DFT results

| Compound | System | Functional | Remark | H_rel (298 K, separated reactants as zero) [kJ mol⁻¹] |
|---|---|---|---|---|
| entrance-channel complex of the gas-phase Ga(CH3)2(NH2) + NH3 → Ga(CH3)(NH2)2 + CH4 protolysis | in the singlet electronic state | r2SCAN-D4//ωB97X-D3(BJ) | not checked against measurements | -61.5 |
| product complex of the gas-phase abstraction Co(acac)2 + OH → Co(CH3C(O)CHC(CH2)O)(acac) + H2O | quintet; acac: acetylacetonate | PBE0-D3(BJ)//ωB97X-D3(BJ) | not checked against measurements | -121.8 |
| product complex for the gas-phase protonolysis reaction TaHF4 + H2 → TaH2F3 + HF | in the singlet electronic state | ωB97M-V//ωB97X-D3(BJ) | not checked against measurements | 144.0 |
| entrance-channel complex of the gas-phase TaI5 + CH3CH2OH → Ta(CH3CH2O)I4 + HI protolysis | in the singlet electronic state | PBE0-D3(BJ)//ωB97X-D3(BJ) | not checked against measurements | -75.5 |
| reactant complex of the gas-phase protolysis MoO2F2 + CH3CH(CH3)OH → MoO2(CH3CH(CH3)O)F + HF | in the singlet electronic state | PBE0-D3(BJ)//ωB97X-D3(BJ) | not checked against measurements | -62.2 |
| an intermediate of the gas-phase ligand exchange IrCl(CO)3 + SiH2Cl2 → IrH(CO)3 + SiHCl3 | singlet, whose only reacting bonds are the old Ir-Cl and the new Ir-H | ωB97M-V//ωB97X-D3(BJ) | not checked against measurements | -73.0 |
| gas-phase CoCl2···SiH(CH3)3 adduct formed prior to ligand exchange to CoHCl and SiCl(CH3)3 | S = 3/2 | PW6B95-D3(BJ)//ωB97X-D3(BJ) | not checked against measurements | -57.3 |
| gas-phase GeH2(CH3)2 + Al(CH3)3 ligand-exchange product complex before dissociation into GeH(CH3)3 and AlH(CH3)2 | in the singlet electronic state | PBE0-D3(BJ)//ωB97X-D3(BJ) | not checked against measurements | -24.3 |
| gas-phase ScBr3···Ga(CH3)3 adduct formed prior to ligand exchange to Sc(CH3)Br2 and Ga(CH3)2Br | in the singlet electronic state | PBE0-D3(BJ)//ωB97X-D3(BJ) | not checked against measurements | -83.0 |
| the reactant complex of the gas-phase protolysis Rh(hfac)(CO)2 + (CH3)2NNH2 → Rh(CH3N(CH3)NH)(CO)2 + Hhfac | singlet; Hhfac: hexafluoroacetylacetone (enol), hfac: hexafluoroacetylacetonate | ωB97M-V//ωB97X-D3(BJ) | not checked against measurements | -37.2 |
| the product complex of the gas-phase ligand exchange Hf(N(CH3)2)3Cp + Al(CH3)3 → Hf(N(CH3)2)2(CH3)Cp + Al(N(CH3)2)(CH3)2 | singlet | PW6B95-D3(BJ)//ωB97X-D3(BJ) | not checked against measurements | -136.8 |
| gas-phase NbF5 + Ga(CH3)3 ligand-exchange product complex before dissociation into Nb(CH3)F4 and Ga(CH3)2F | in the singlet electronic state | r2SCAN-D4//ωB97X-D3(BJ) | not checked against measurements | -88.0 |
| the reactant complex of the gas-phase ligand exchange TaH3Cp2 + AlCl3 → TaH3CpCl + AlCpCl2 | singlet | PW6B95-D3(BJ)//ωB97X-D3(BJ) | not checked against measurements | -139.7 |
| gas-phase TaH2Br3···AlH3 adduct formed prior to ligand exchange to TaH3Br2 and AlH2Br | in the singlet electronic state | PBE0-D3(BJ)//ωB97X-D3(BJ) | not checked against measurements | -144.1 |
| product complex of the gas-phase protolysis RhCp(CO)2 + CH3SH → Rh(CH3S)(CO)2 + CpH | in the singlet electronic state | ωB97M-V//ωB97X-D3(BJ) | not checked against measurements | 18.2 |
| the reactant complex of the gas-phase protolysis SiHCl2OH + H2O → SiHCl(OH)2 + HCl | singlet | PW6B95-D3(BJ)//ωB97X-D3(BJ) | not checked against measurements | -27.5 |
| reactant complex of the gas-phase abstraction TiCpCl3 + GeH3 → TiCpCl2 + GeH3Cl | total electron spin 1/2 | r2SCAN-D4//ωB97X-D3(BJ) | not checked against measurements | -5.0 |
| intermediate of the gas-phase ligand exchange Rh(EtCp)(cod) + AlH3 → RhH(cod) + AlH2(EtCp) | singlet, with both the old and the new bonds; cod: 1,5-cyclooctadiene | ωB97M-V//ωB97X-D3(BJ) | not checked against measurements | -52.4 |
| entrance complex for the Ga(CH3CH)(C2H5)2 + HCl abstraction channel of the gas-phase Cl + Ga(C2H5)3 reaction | total electron spin 1/2 | ωB97M-V//ωB97X-D3(BJ) | not checked against measurements | -206.7 |
| the product complex of the gas-phase ligand exchange ReF6 + Al(CH3)2Cl → ReClF5 + Al(CH3)2F | doublet | r2SCAN-D4//ωB97X-D3(BJ) | not checked against measurements; strong spin-orbit coupling is left out | -74.1 |
| gas-phase WH3F3 + SiH4 ligand-exchange product complex before dissociation into WH4F2 and SiH3F | in the singlet electronic state | ωB97M-V//ωB97X-D3(BJ) | not checked against measurements | -13.2 |
| the reactant complex of the gas-phase oxidative addition Ru(CO)4 + H2S → RuH(SH)(CO)4 | singlet | r2SCAN-D4//ωB97X-D3(BJ) | not checked against measurements | -70.6 |
| initial complex formed between SiHCl3 and GeH2 in the gas phase en route to the insertion product GeH3SiCl3 | in the singlet electronic state | ωB97M-V//ωB97X-D3(BJ) | not checked against measurements | -27.4 |
| reactant complex of the gas-phase abstraction Co(tmeda)Cl2 + NH2 → Co(CH3N(CH2)CH2CH2N(CH3)CH3)Cl2 + NH3 | triplet; tmeda: tetramethylethylenediamine | ωB97M-V//ωB97X-D3(BJ) | not checked against measurements; spin-contaminated | -70.4 |